DFT results

compound	space group	theory	remark	bulk modulus B [GPa]
Cr3V8W	C2/m, #12	PBEsol	-	224
MnFe6Ge6	P6/mmm	PBEsol	-	177
AlIn4P5	I-4m2, #119	PBEsol	-	71
Pd14ScZn	P4/mmm, #123	PET-OMat-S (machine-learned potential)	-	151
Al3GaInSb5	Cm, #8	PBEsol	-	51
Hf4S3Zr2	P-1, #2	PBEsol	-	140
AsNa2Pb4Rb2Sb3	Cm, #8	PET-MAD-S 1.6 (machine-learned potential)	-	22
AgGaS2Se2Zn2	Cm, #8	SevenNet-0 (machine-learned potential)	-	54
PtSrTe	Cmcm, #63	r2SCAN	-	67
Ag2AuGaLa4	R-3m, #166	PET-OMAD-S (machine-learned potential)	-	59
TiRhAs	F-43m	HSE06	-	181
CdMg2O3	P2/m, #10	PBEsol	-	152
Co3CuNb2	Ama2, #40	PBEsol	-	233
Al3Co3HfRu3Zr2	Imm2, #44	r2SCAN	-	196
BeCd3HgSTe4	Pm, #6	PET-OMAD-S (machine-learned potential)	-	46
HfTiSi	P4/nmm	PBEsol	-	148
Ag2AuLa6	P-3m1, #164	PET-OMAD-S (machine-learned potential)	-	44
AgAu3Pd4Pt	Imm2, #44	EAM (force field)	-	170
PbSn5Te6	C2/m, #12	PBEsol	-	47
Ni6RhW	I4/mmm, #139	PBEsol	-	251
AgAu3Sb4Te4	Cm, #8	PBEsol	-	44
Co3FeY2	P6_3/mmc, #194	PBEsol	-	119
Cl3RbSr	Pnma, #62	PET-OMat-S (machine-learned potential)	-	19
MgLaPdSi2	I-4m2	PET-MAD-S 1.6 (machine-learned potential)	-	82
Sn3SiO8	Immm	SevenNet-l3i5 (machine-learned potential)	-	185
CdHgSe4Zn2	Pm, #6	PET-MAD-S 1.6 (machine-learned potential)	-	53
NbSc2Si2	P4/mbm, #127	PBEsol	-	124
Mg4PbPd6Sn	C2/m, #12	PBEsol	-	114
Ag3ZnIn3	P63/mmc	PET-OMAD-S (machine-learned potential)	doubtful: the cell is unstable against strain in DFT	69
Ba2GaSr	P4/mmm, #123	PBEsol	-	16
AlHf2Ni4Zn	P-3m1, #164	PBEsol	-	169
Br4I2Rb2Te	I4/m, #87	PBEsol	-	11